PET-OMat-S (machine-learned potential) gives the (001) surface of α-cristobalite silicon dioxide (P4₁2₁2) (7.0 Å film) a surface energy of 1.91 J m⁻². When SiO2 (phase not stated) is measured, the mean surface energy is 0.287 J/m².